## In$_2$BiPo$_2$ [P$\bar{3}$m1, no. 164]
r2SCAN+rVV10 results
ΔH$_f$: -0.22 eV per atom

## CaMnF$_6$ [R$\bar{3}$, no. 148]
r2SCAN results
ΔH$_f$: -3.29 eV per atom

## β-KSiH3 [Pnma]
r2SCAN results
ΔH$_f$: -0.19 eV per atom

## Ca$_4$TiN$_4$ [P$\bar{1}$, no. 2], without spin polarization
PBE results
ΔH$_f$: -1.07 eV per atom

## H$_4$POBr [P1, no. 1]
HSE06+D3 results
ΔH$_f$: -0.50 eV per atom

## HfTaFe$_4$ [P6$_3$mc, no. 186]
r2SCAN results
ΔH$_f$: -0.15 eV per atom

## YBiI$_6$ [P312, no. 149]
r2SCAN+D4 results
ΔH$_f$: -1.08 eV per atom

## Li2Mn3NbO8 [C2/m]
r2SCAN+U results
ΔH$_f$: -2.31 eV per atom

## MnTcI$_6$ [P$\bar{3}$1m, no. 162]
r2SCAN+U+rVV10 results
ΔH$_f$: -0.43 eV per atom

## Er$_2$RhPdH [P4/mmm, no. 123]
r2SCAN results
ΔH$_f$: -0.86 eV per atom

## Cs$_2$CoO$_3$ [C2/m, no. 12]
r2SCAN+U results
ΔH$_f$: -1.38 eV per atom

## ordered Ge$_{0.5}$Si$_{0.5}$F$_4$ [P$\bar{4}$2$_1$m, no. 113]
r2SCAN+D4 results
ΔH$_f$: -2.97 eV per atom

## Li(NH$_3$)Cl (lithium chloride monoammoniate) [Cmc2$_1$, no. 36]
r2SCAN+rVV10 results
ΔH$_f$: -0.97 eV per atom
experimental value: Li(NH3)Cl (phase not stated): formation enthalpy = -121.1 kcal/mol (single crystal)

## CoRuBr$_6$ [C2, no. 5]
r2SCAN+U+rVV10 results
ΔH$_f$: -0.48 eV per atom

## TlRhZrS$_4$ [C2/c, no. 15]
r2SCAN+rVV10 results
ΔH$_f$: -1.01 eV per atom

## KAg(CO$_3$)F [Pmc2$_1$, no. 26]
r2SCAN results
ΔH$_f$: -1.53 eV per atom

## MgSnN$_2$ (magnesium tin nitride) [Pmn2$_1$, no. 31]
r2SCANh results
ΔH$_f$: -0.38 eV per atom

## paralstonite Ba$_{0.5}$Ca$_{0.5}$CO$_3$
PBE0 results
ΔH$_f$: -2.36 eV per atom

## NiMnF$_6$ [C2/m, no. 12]
r2SCAN+U results
ΔH$_f$: -2.45 eV per atom

## Cs2TlCuF6 [Cmmm]
r2SCAN+rVV10 results
ΔH$_f$: -2.45 eV per atom

## Li$_2$AgF$_5$ [C2/c, no. 15]
r2SCAN+rVV10 results
ΔH$_f$: -2.18 eV per atom

## VN (vanadium nitride) [I4$_1$md, no. 109]
r2SCAN results
ΔH$_f$: -1.33 eV per atom
experimental value: VN (face centred cubic, Fm-3m): formation enthalpy = -218 kJ/mol

## SrPtSb [P$\bar{6}$m2, no. 187]
r2SCAN results
ΔH$_f$: -1.08 eV per atom

## Li$_2$ZnSnS$_4$ [Pc, no. 7]
r2SCAN results
ΔH$_f$: -1.05 eV per atom